AsO2Cl → AsOCl + O (gas phase); CCSD(T)//ωB97X-D3(BJ) (remark: not checked against measurements); bond dissociation energy at 0 K 2.89 eV
the gas-phase reaction [La(SiH3)3]2 → 2 La(SiH3)3; a collision-limit estimate on r2SCAN-D4//PBE0-D3(BJ) (remark: not checked against measurements; a species has a lower, rearranged form); log10 of an upper bound on the high-pressure rate constant in s⁻¹ (200 °C) -14.3; log10 of an upper bound on the high-pressure rate constant in s⁻¹ (300 °C) -7.6; log10 of an upper bound on the high-pressure rate constant in s⁻¹ (400 °C) -2.9